Relaxed structures from a DFT study of N on C's site next to interstitial N in SiC (P63mc)

They can include metastable forms and reference structures, such as a clean host or a free molecule. Learned potentials proposed many of the starting structures, and made any amorphous part.

A periodic cell (C199N2Si200, charge +1, net moment 1 μB), relaxed in DD-r2SCAN (15.1% exact exchange):
401
Lattice="15.3472 0 0 -7.6736 13.2911 0 0 0 20.0951" pbc="T T T"
Si -0.001 0.002 -0.002
Si 12.277 0.002 -0.002
Si -3.07 5.317 -0.001
Si -0.001 5.317 -0.001
Si -4.604 7.976 -0.001
Si 1.534 7.976 -0.001
Si 4.604 7.978 -0.001
Si 7.673 7.978 -0.001
Si -6.14 10.636 -0.002
Si 3.07 10.636 -0.002
Si 6.138 10.636 0.001
C 0 0.005 1.884
C 3.069 0.006 1.882
C 6.138 0.011 1.878
C 9.207 0.006 1.882
C 12.277 0.005 1.884
C -1.535 2.663 1.883
C 1.534 2.664 1.881
C 4.6 2.669 1.874
C 7.676 2.669 1.874
C 10.743 2.664 1.881
C -3.069 5.321 1.884
C -0.001 5.321 1.884
C 3.067 5.324 1.881
C 6.138 5.326 1.878
C 9.21 5.324 1.881
C -4.603 7.98 1.884
C -1.535 7.978 1.883
C 1.533 7.98 1.884
C 4.603 7.982 1.884
C 7.674 7.982 1.884
C -6.139 10.639 1.884
C -3.07 10.64 1.883
C -0.001 10.64 1.883
C 3.069 10.639 1.884
C 6.138 10.639 1.887
Si -0.001 1.778 2.509
Si 3.068 1.781 2.503
Si 6.138 1.793 2.483
Si 9.209 1.781 2.503
Si 12.277 1.778 2.509
Si -1.535 4.435 2.511
Si 1.534 4.437 2.509
Si 4.603 4.444 2.501
Si 7.674 4.444 2.501
Si 10.743 4.437 2.509
Si -3.07 7.093 2.511
Si -0.001 7.093 2.511
Si 3.068 7.096 2.509
Si 6.138 7.098 2.509
Si 9.208 7.096 2.509
Si -1.535 9.749 2.504
Si -4.606 9.752 2.507
Si 1.536 9.752 2.507
Si 4.603 9.754 2.513
Si 7.673 9.754 2.513
Si -6.14 12.41 2.509
Si -3.071 12.413 2.497
Si 0 12.413 2.497
Si 3.069 12.411 2.509
Si 6.138 12.411 2.511
C 0.001 1.779 4.401
C 3.071 1.783 4.397
C 6.138 1.809 4.375
C 9.206 1.783 4.397
C 12.276 1.779 4.401
C -1.535 4.436 4.403
C 1.535 4.438 4.4
C 4.603 4.45 4.391
C 7.674 4.45 4.391
C 10.742 4.438 4.4
C -3.069 7.095 4.404
C -0.001 7.095 4.404
C 3.067 7.101 4.4
C 6.138 7.103 4.4
C 9.209 7.101 4.4
C -4.604 9.756 4.398
C -1.535 9.751 4.395
C 1.534 9.756 4.398
C 4.601 9.758 4.405
C 7.675 9.758 4.405
C -6.135 12.413 4.403
C -3.062 12.421 4.402
C -0.009 12.421 4.402
C 3.065 12.413 4.403
C 6.138 12.413 4.404
Si 6.138 0.055 4.928
Si 0 0.008 5.021
Si 3.067 0.012 5.012
Si 9.209 0.012 5.012
Si 12.277 0.008 5.021
Si -1.535 2.664 5.021
Si 1.532 2.668 5.018
Si 4.598 2.686 4.999
Si 7.679 2.686 4.999
Si 10.744 2.668 5.018
Si -3.07 5.322 5.022
Si -0.001 5.322 5.022
Si 3.067 5.331 5.016
Si 6.138 5.335 5.015
Si 9.21 5.331 5.016
Si -4.603 7.982 5.022
Si -1.535 7.977 5.025
Si 1.532 7.982 5.022
Si 4.602 7.986 5.022
Si 7.674 7.986 5.022
Si -6.137 10.642 5.026
Si -3.071 10.633 5.002
Si 0 10.633 5.002
Si 3.066 10.642 5.026
Si 6.138 10.642 5.025
N 6.138 0.107 6.769
C 0.007 0.004 6.907
C 3.096 0.005 6.904
C 9.181 0.005 6.904
C 12.27 0.004 6.907
C -1.535 2.66 6.906
C 1.539 2.663 6.904
C 4.613 2.68 6.883
C 7.664 2.68 6.883
C 10.738 2.663 6.904
C -3.071 5.319 6.908
C 0 5.319 6.908
C 3.071 5.33 6.9
C 6.138 5.336 6.899
C 9.206 5.33 6.9
C -4.599 7.989 6.906
C -1.535 7.979 6.916
C 1.528 7.989 6.906
C 4.601 7.988 6.907
C 7.675 7.988 6.907
C -6.126 10.644 6.914
C 3.055 10.644 6.914
C 6.138 10.642 6.91
C -3.049 10.663 6.893
C -0.022 10.663 6.893
Si -1.535 11.639 7.344
Si 1.538 0.894 7.537
Si 4.58 0.941 7.513
Si 7.696 0.941 7.513
Si 10.738 0.894 7.537
Si 13.812 0.889 7.536
Si -0.001 3.545 7.536
Si 12.278 3.545 7.536
Si 3.063 3.563 7.53
Si 6.138 3.577 7.529
Si 9.214 3.563 7.53
Si -1.535 6.199 7.54
Si 1.533 6.209 7.536
Si 4.602 6.218 7.534
Si 7.675 6.218 7.534
Si 10.744 6.209 7.536
Si -3.061 8.865 7.548
Si -0.01 8.865 7.548
Si 3.065 8.868 7.539
Si 6.138 8.87 7.537
Si 9.212 8.868 7.539
Si -4.584 11.522 7.549
Si 1.514 11.522 7.549
Si 4.599 11.523 7.539
Si 7.678 11.523 7.539
N -1.535 12.162 8.924
C 1.544 0.878 9.423
C 10.732 0.878 9.423
C 13.812 0.879 9.425
C 4.575 0.988 9.39
C 7.702 0.988 9.39
C 0.001 3.53 9.424
C 12.276 3.53 9.424
C 3.057 3.567 9.417
C 6.138 3.577 9.418
C 9.22 3.567 9.417
C -1.535 6.171 9.428
C 1.543 6.175 9.425
C 4.602 6.213 9.425
C 7.675 6.213 9.425
C 10.733 6.175 9.425
C -3.108 8.759 9.435
C 0.038 8.759 9.436
C 3.069 8.857 9.43
C 6.138 8.865 9.428
C 9.208 8.857 9.43
C -4.574 11.503 9.441
C 1.503 11.503 9.441
C 4.599 11.517 9.428
C 7.678 11.517 9.428
C -1.535 11.023 9.704
Si 3.086 0.001 10.042
Si 9.19 0.001 10.042
Si 6.138 0.221 9.975
Si 13.812 2.649 10.047
Si 1.537 2.655 10.046
Si 4.586 2.725 10.043
Si 7.691 2.725 10.043
Si 10.74 2.655 10.046
Si 0.004 5.298 10.049
Si 3.071 5.32 10.049
Si 6.138 5.34 10.048
Si 9.205 5.32 10.049
Si 12.273 5.298 10.049
Si -7.671 13.288 10.048
Si 4.601 13.288 10.048
Si -1.535 7.928 10.057
Si 1.563 7.922 10.058
Si 10.713 7.922 10.058
Si 4.606 7.98 10.052
Si 7.67 7.98 10.052
Si 3.07 10.628 10.056
Si 6.138 10.633 10.051
Si 9.207 10.628 10.056
Si -3.178 10.462 10.156
Si 0.108 10.462 10.156
C -1.535 13.258 11.849
C 1.538 2.651 11.928
C 4.605 2.659 11.922
C 7.672 2.659 11.922
C 10.739 2.651 11.928
C 13.812 2.651 11.93
C 0.002 5.305 11.933
C 3.074 5.308 11.933
C 6.138 5.318 11.931
C 9.202 5.308 11.933
C 12.274 5.305 11.933
C -1.535 7.954 11.94
C 1.547 7.954 11.944
C 4.605 7.972 11.936
C 7.671 7.972 11.936
C 10.73 7.954 11.944
C 3.071 10.624 11.94
C 6.138 10.631 11.933
C 9.205 10.624 11.94
C -7.672 13.287 11.93
C -4.598 13.286 11.921
C 1.527 13.286 11.921
C 4.601 13.287 11.93
C -3.107 10.579 12.007
C 0.036 10.579 12.007
Si 6.138 1.762 12.538
Si -3.075 12.381 12.541
Si 0.005 12.381 12.541
Si 0.001 1.767 12.559
Si 3.071 1.768 12.555
Si 9.205 1.768 12.555
Si 12.276 1.767 12.559
Si -1.535 4.422 12.562
Si 1.538 4.423 12.561
Si 4.607 4.429 12.564
Si 7.669 4.429 12.564
Si 10.739 4.423 12.561
Si -3.076 7.073 12.569
Si 0.006 7.073 12.569
Si 3.078 7.076 12.571
Si 6.138 7.088 12.565
Si 9.199 7.076 12.571
Si -4.635 9.715 12.608
Si -1.535 9.715 12.593
Si 1.564 9.715 12.608
Si 4.608 9.743 12.566
Si 7.668 9.743 12.566
Si -6.139 12.399 12.559
Si 3.068 12.399 12.559
Si 6.138 12.402 12.561
C 0 1.768 14.448
C 3.07 1.766 14.443
C 6.138 1.757 14.429
C 9.206 1.766 14.443
C 12.276 1.768 14.448
C -6.137 12.399 14.449
C -3.066 12.397 14.435
C -0.005 12.397 14.435
C 3.067 12.399 14.449
C 6.138 12.402 14.45
C -1.535 4.425 14.451
C 1.537 4.424 14.45
C 4.606 4.424 14.45
C 7.67 4.424 14.45
C 10.74 4.424 14.45
C -3.073 7.081 14.457
C 0.002 7.081 14.457
C 3.074 7.08 14.458
C 6.138 7.085 14.454
C 9.203 7.08 14.458
C -4.62 9.731 14.481
C -1.535 9.731 14.47
C 1.549 9.731 14.481
C 4.606 9.743 14.455
C 7.67 9.743 14.455
Si 1.535 2.653 15.069
Si 4.605 2.65 15.063
Si 7.672 2.65 15.063
Si 10.741 2.653 15.069
Si 13.812 2.653 15.071
Si 0.001 5.309 15.074
Si 3.071 5.309 15.074
Si 6.138 5.313 15.073
Si 9.205 5.309 15.074
Si 12.276 5.309 15.074
Si -1.535 7.961 15.083
Si 1.54 7.961 15.087
Si 4.606 7.971 15.077
Si 7.671 7.971 15.077
Si 10.737 7.961 15.087
Si -3.074 10.623 15.074
Si 0.003 10.623 15.074
Si 3.076 10.628 15.083
Si 6.138 10.631 15.075
Si 9.201 10.628 15.083
Si -4.601 13.285 15.065
Si -1.535 13.28 15.064
Si 1.531 13.285 15.065
Si 4.603 13.288 15.07
Si 7.674 13.288 15.07
C 4.606 2.654 16.948
C 7.671 2.654 16.948
C -4.603 13.288 16.95
C -1.535 13.287 16.948
C 1.533 13.288 16.95
C 1.535 2.655 16.953
C 10.741 2.655 16.953
C 13.812 2.655 16.954
C 0 5.312 16.957
C 3.07 5.313 16.956
C 6.138 5.315 16.955
C 9.207 5.313 16.956
C 12.277 5.312 16.957
C -1.535 7.969 16.963
C 1.535 7.968 16.965
C 4.604 7.974 16.959
C 7.672 7.974 16.959
C 10.741 7.968 16.965
C -3.071 10.631 16.957
C 0.001 10.631 16.957
C 3.072 10.633 16.963
C 6.138 10.633 16.959
C 9.204 10.633 16.963
C -7.674 13.289 16.954
C 4.603 13.289 16.954
Si 1.535 0.884 17.58
Si 4.604 0.884 17.577
Si 7.673 0.884 17.577
Si 10.742 0.884 17.58
Si 13.812 0.885 17.582
Si 0 3.541 17.583
Si 3.07 3.542 17.579
Si 6.138 3.543 17.578
Si 9.207 3.542 17.579
Si 12.277 3.541 17.583
Si -1.535 6.197 17.587
Si 1.534 6.198 17.587
Si 4.603 6.202 17.584
Si 7.673 6.202 17.584
Si 10.743 6.198 17.587
Si -3.07 8.858 17.586
Si 0 8.858 17.586
Si 3.07 8.859 17.588
Si 6.138 8.861 17.587
Si 9.207 8.859 17.588
Si -4.606 11.518 17.584
Si -1.535 11.517 17.581
Si 1.535 11.518 17.584
Si 4.605 11.519 17.588
Si 7.671 11.519 17.588
C 1.534 0.887 19.472
C 4.603 0.889 19.468
C 7.673 0.889 19.468
C 10.742 0.887 19.472
C 13.812 0.887 19.474
C -0.001 3.545 19.473
C 3.068 3.546 19.469
C 6.138 3.547 19.468
C 9.209 3.546 19.469
C 12.277 3.545 19.473
C -1.535 6.202 19.476
C 1.533 6.203 19.476
C 4.603 6.206 19.473
C 7.674 6.206 19.473
C 10.744 6.203 19.476
C -3.07 8.863 19.476
C -0.001 8.863 19.476
C 3.069 8.863 19.477
C 6.138 8.864 19.476
C 9.208 8.863 19.477
C -4.605 11.521 19.474
C -1.535 11.522 19.472
C 1.534 11.521 19.474
C 4.604 11.522 19.477
C 7.672 11.522 19.477
Si 3.069 0.003 20.089
Si 6.138 0.004 20.084
Si 9.208 0.003 20.089
Si -1.535 2.66 20.093
Si 1.534 2.66 20.09
Si 4.602 2.663 20.084
Si 7.675 2.663 20.084
Si 10.743 2.66 20.09
Si 3.068 5.319 20.091
Si 6.138 5.321 20.089
Si 9.208 5.319 20.091
Si -1.535 7.975 20.093
Si -3.07 10.636 20.091
Si 0 10.636 20.091

A periodic cell (C199N2Si200), relaxed in DD-r2SCAN (15.1% exact exchange):
401
Lattice="15.3472 0 0 -7.6736 13.2911 0 0 0 20.0951" pbc="T T T"
Si 0 0 0
Si 3.068 0.001 0.001
Si 6.138 0.002 0.001
Si 9.208 0.002 0.001
Si 12.279 0.001 0.001
Si 4.604 2.66 0.001
Si 7.673 2.66 0.003
Si 10.743 2.66 0.001
Si 6.138 5.318 0
Si 9.208 5.318 0
Si 7.673 7.975 0
Si -6.14 10.632 0.002
Si 6.139 10.632 0.002
C 0 0.003 1.884
C 3.067 0.005 1.885
C 6.138 0.007 1.885
C 9.209 0.007 1.885
C 12.28 0.005 1.885
C -1.534 2.662 1.88
C 1.534 2.662 1.88
C 4.603 2.663 1.885
C 7.673 2.663 1.887
C 10.744 2.663 1.885
C -3.071 5.323 1.878
C 0 5.326 1.874
C 3.07 5.323 1.878
C 6.138 5.321 1.884
C 9.208 5.321 1.884
C -4.605 7.979 1.881
C -1.54 7.986 1.868
C 1.539 7.986 1.869
C 4.604 7.979 1.881
C 7.673 7.978 1.884
C -6.14 10.636 1.885
C -3.072 10.64 1.88
C 0 10.641 1.878
C 3.072 10.64 1.88
C 6.139 10.636 1.885
Si 0 1.776 2.509
Si 3.068 1.778 2.511
Si 6.137 1.779 2.515
Si 9.209 1.779 2.515
Si 12.279 1.778 2.511
Si -1.536 4.437 2.501
Si 1.536 4.437 2.501
Si 4.603 4.436 2.512
Si 7.673 4.436 2.513
Si 10.744 4.436 2.512
Si -3.069 7.095 2.506
Si 0 7.11 2.484
Si 3.068 7.095 2.506
Si 6.138 7.093 2.512
Si 9.209 7.093 2.512
Si 7.673 9.75 2.514
Si -4.604 9.751 2.511
Si -1.536 9.758 2.503
Si 1.536 9.758 2.503
Si 4.604 9.751 2.511
Si -6.14 12.409 2.515
Si -3.071 12.412 2.512
Si 0 12.413 2.511
Si 3.071 12.412 2.512
Si 6.14 12.409 2.515
C 0 1.776 4.398
C 3.067 1.781 4.402
C 6.136 1.783 4.407
C 9.211 1.783 4.407
C 12.28 1.781 4.402
C -1.533 4.442 4.387
C 1.532 4.442 4.387
C 4.601 4.438 4.403
C 7.673 4.438 4.404
C 10.746 4.438 4.403
C -3.067 7.098 4.397
C 0 7.134 4.356
C 3.066 7.098 4.397
C 6.137 7.094 4.402
C 9.209 7.094 4.402
C -4.604 9.754 4.401
C -1.537 9.768 4.391
C 1.536 9.768 4.391
C 4.603 9.754 4.401
C 7.673 9.751 4.404
C -6.14 12.41 4.406
C -3.072 12.418 4.401
C 0 12.42 4.4
C 3.072 12.418 4.401
C 6.14 12.41 4.406
Si 0 0.006 5.031
Si 3.066 0.009 5.027
Si 6.137 0.011 5.024
Si 9.21 0.011 5.024
Si 12.28 0.009 5.027
Si -1.533 2.666 5.015
Si 1.532 2.666 5.015
Si 4.598 2.668 5.029
Si 7.673 2.667 5.027
Si 10.748 2.668 5.029
Si -3.065 5.324 5.019
Si 3.065 5.324 5.019
Si 6.137 5.322 5.024
Si 9.21 5.322 5.024
Si 0 5.373 4.955
Si -4.603 7.981 5.021
Si -1.535 8 5.005
Si 1.534 8 5.005
Si 4.602 7.981 5.021
Si 7.673 7.978 5.023
Si -6.139 10.637 5.025
Si -3.071 10.647 5.019
Si 0 10.65 5.016
Si 3.07 10.647 5.019
Si 6.139 10.637 5.025
C 0 5.43 6.793
C 0 0.001 6.92
C 3.063 0.011 6.91
C 6.136 0.013 6.908
C 9.211 0.013 6.908
C 12.284 0.011 6.91
C -1.515 2.674 6.906
C 1.514 2.674 6.906
C 4.589 2.668 6.917
C 7.673 2.667 6.912
C 10.757 2.668 6.917
C -3.062 5.324 6.908
C 3.061 5.324 6.908
C 6.136 5.32 6.908
C 9.211 5.32 6.908
C -4.602 7.979 6.906
C -1.539 8.014 6.887
C 1.538 8.014 6.887
C 4.601 7.979 6.906
C 7.673 7.974 6.907
C -6.139 10.633 6.909
C 6.138 10.633 6.909
C -3.072 10.65 6.901
C 0 10.655 6.9
C 3.072 10.65 6.901
Si 0 3.678 7.374
Si 4.597 0.892 7.54
Si 7.673 0.894 7.537
Si 10.749 0.892 7.54
Si 3.04 3.55 7.546
Si 6.131 3.548 7.538
Si 9.215 3.548 7.538
Si 12.307 3.55 7.546
Si -1.538 6.25 7.504
Si 1.537 6.25 7.504
Si 4.599 6.205 7.535
Si 7.673 6.202 7.536
Si 10.748 6.205 7.535
Si -3.073 8.882 7.528
Si 0 8.888 7.525
Si 3.073 8.882 7.528
Si 6.138 8.859 7.535
Si 9.209 8.859 7.535
Si -4.606 11.525 7.537
Si -1.537 11.533 7.534
Si 1.537 11.533 7.534
Si 4.606 11.525 7.537
Si 7.673 11.514 7.54
Si 1.526 0.892 7.554
Si 13.821 0.892 7.554
N 0 4.13 8.996
C 1.574 0.774 9.445
C 13.773 0.774 9.445
C 4.601 0.879 9.432
C 7.673 0.889 9.428
C 10.745 0.879 9.432
C 3.004 3.521 9.444
C 6.126 3.539 9.43
C 9.221 3.539 9.43
C 12.343 3.521 9.444
C 4.592 6.188 9.424
C 7.673 6.19 9.427
C 10.754 6.188 9.424
C -1.567 6.305 9.401
C 1.567 6.305 9.401
C 6.137 8.841 9.425
C 9.21 8.841 9.425
C -3.082 8.883 9.419
C 0 8.892 9.419
C 3.082 8.883 9.419
C -4.595 11.487 9.427
C -1.537 11.528 9.426
C 1.537 11.528 9.426
C 4.595 11.487 9.427
C 7.673 11.477 9.429
N 0 2.924 9.701
Si 7.673 2.657 10.049
Si -3.04 5.319 10.041
Si 3.039 5.319 10.041
Si 6.132 5.311 10.047
Si 9.215 5.311 10.047
Si 0 5.524 9.974
Si -4.598 7.966 10.043
Si -1.552 8.032 10.04
Si 1.551 8.032 10.04
Si 4.598 7.966 10.043
Si 7.673 7.961 10.046
Si -3.067 10.632 10.048
Si 3.066 10.632 10.048
Si 6.133 10.608 10.049
Si 9.214 10.608 10.049
Si 0 10.651 10.046
Si 6.14 0.004 10.05
Si 9.207 0.004 10.05
Si 1.589 2.48 10.14
Si 13.758 2.48 10.14
Si 4.587 2.651 10.055
Si 10.76 2.651 10.055
Si -4.577 13.234 10.06
Si 4.576 13.234 10.06
Si 7.673 13.232 10.057
C 4.603 2.647 11.939
C 10.743 2.647 11.939
C 7.673 2.654 11.933
C -3.063 5.308 11.923
C 0 5.283 11.856
C 3.062 5.308 11.923
C 6.136 5.309 11.931
C 9.211 5.309 11.931
C -1.533 7.976 11.926
C 1.533 7.976 11.926
C 4.6 7.965 11.928
C 7.673 7.964 11.931
C 10.747 7.965 11.928
C -3.064 10.623 11.934
C 0 10.633 11.932
C 3.063 10.623 11.934
C 6.135 10.617 11.934
C 9.211 10.617 11.934
C -4.591 13.267 11.947
C -1.534 13.287 11.936
C 1.533 13.287 11.936
C 4.591 13.267 11.947
C 7.673 13.264 11.943
C 1.564 2.603 11.992
C 13.783 2.603 11.992
Si -1.537 4.403 12.536
Si 1.537 4.403 12.536
Si 0 7.075 12.537
Si 0 1.737 12.591
Si 3.093 1.741 12.599
Si 12.254 1.741 12.599
Si 6.142 1.767 12.563
Si 9.205 1.767 12.563
Si 4.6 4.422 12.558
Si 7.673 4.426 12.56
Si 10.746 4.422 12.558
Si -3.065 7.081 12.554
Si 3.064 7.081 12.554
Si 6.136 7.08 12.558
Si 9.21 7.08 12.558
Si -4.599 9.736 12.561
Si -1.531 9.743 12.563
Si 1.53 9.743 12.563
Si 4.599 9.736 12.561
Si 7.673 9.734 12.561
Si -6.133 12.386 12.569
Si -3.061 12.39 12.571
Si 0 12.402 12.564
Si 3.06 12.39 12.571
Si 6.132 12.386 12.569
C -1.531 4.418 14.434
C 1.53 4.418 14.434
C 4.602 4.423 14.449
C 10.745 4.423 14.449
C -3.068 7.08 14.444
C 0 7.072 14.431
C 3.067 7.08 14.444
C 6.138 7.082 14.449
C 9.209 7.082 14.449
C 0 1.754 14.47
C 3.081 1.755 14.476
C 6.141 1.767 14.454
C 9.206 1.767 14.454
C 12.265 1.755 14.476
C 7.673 4.425 14.45
C -4.602 9.738 14.451
C -1.532 9.74 14.452
C 1.532 9.74 14.452
C 4.601 9.738 14.451
C 7.673 9.739 14.451
C -6.136 12.394 14.458
C -3.064 12.395 14.459
C 0 12.4 14.454
C 3.064 12.395 14.459
C 6.136 12.394 14.458
Si 1.537 2.647 15.073
Si 13.809 2.647 15.073
Si 4.609 2.652 15.081
Si 7.673 2.654 15.074
Si 10.738 2.652 15.081
Si -3.066 5.308 15.063
Si 0 5.303 15.061
Si 3.065 5.308 15.063
Si 6.137 5.311 15.07
Si 9.209 5.311 15.07
Si -1.533 7.965 15.062
Si 1.532 7.965 15.062
Si 4.602 7.967 15.069
Si 7.673 7.967 15.07
Si 10.745 7.967 15.069
Si -3.067 10.624 15.074
Si 0 10.628 15.073
Si 3.066 10.624 15.074
Si 6.137 10.622 15.074
Si 9.21 10.622 15.074
Si -4.599 13.277 15.084
Si -1.533 13.286 15.076
Si 1.533 13.286 15.076
Si 4.599 13.277 15.084
Si 7.673 13.275 15.082
C 0 5.311 16.947
C 3.068 5.311 16.949
C 12.279 5.311 16.949
C -1.533 7.969 16.947
C 1.533 7.969 16.947
C 1.536 2.654 16.956
C 4.607 2.656 16.962
C 7.673 2.656 16.958
C 10.74 2.656 16.962
C 13.811 2.654 16.956
C 6.138 5.312 16.954
C 9.208 5.312 16.954
C 4.603 7.97 16.952
C 7.673 7.97 16.955
C 10.743 7.97 16.952
C -3.069 10.628 16.957
C 0 10.631 16.956
C 3.069 10.628 16.957
C 6.138 10.626 16.958
C 9.208 10.626 16.958
C -4.603 13.284 16.964
C -1.534 13.289 16.959
C 1.534 13.289 16.959
C 4.603 13.284 16.964
C 7.673 13.283 16.962
Si 1.535 0.881 17.586
Si 4.604 0.883 17.588
Si 7.673 0.885 17.587
Si 10.742 0.883 17.588
Si 13.812 0.881 17.586
Si 0 3.541 17.581
Si 3.069 3.541 17.584
Si 6.14 3.543 17.588
Si 9.207 3.543 17.588
Si 12.277 3.541 17.584
Si -1.534 6.198 17.577
Si 1.534 6.198 17.577
Si 4.603 6.198 17.58
Si 7.673 6.199 17.583
Si 10.744 6.198 17.58
Si -3.069 8.856 17.579
Si 0 8.858 17.578
Si 3.069 8.856 17.579
Si 6.138 8.855 17.584
Si 9.208 8.855 17.584
Si -4.605 11.513 17.588
Si -1.535 11.517 17.585
Si 1.535 11.517 17.585
Si 4.604 11.513 17.588
Si 7.673 11.512 17.588
C 1.534 0.886 19.475
C 4.603 0.887 19.477
C 7.673 0.888 19.477
C 10.743 0.887 19.477
C 13.813 0.886 19.475
C 0 3.545 19.47
C 3.069 3.545 19.473
C 6.139 3.545 19.477
C 9.207 3.545 19.477
C 12.277 3.545 19.473
C -1.535 6.204 19.466
C 1.535 6.204 19.466
C 4.604 6.203 19.47
C 7.673 6.202 19.474
C 10.743 6.203 19.47
C -3.072 8.862 19.467
C 0 8.863 19.467
C 3.071 8.862 19.467
C 6.139 8.86 19.474
C 9.208 8.86 19.474
C -4.606 11.519 19.476
C -1.536 11.521 19.474
C 1.535 11.521 19.474
C 4.605 11.519 19.476
C 7.673 11.517 19.476
Si -1.535 2.659 20.092
Si 1.534 2.659 20.092
Si -3.07 5.319 20.09
Si 0 5.319 20.087
Si 3.069 5.319 20.09
Si -4.604 7.975 20.092
Si -1.537 7.978 20.084
Si 1.537 7.978 20.084
Si 4.604 7.975 20.092
Si -3.071 10.634 20.093
Si 0 10.636 20.091
Si 3.07 10.634 20.093
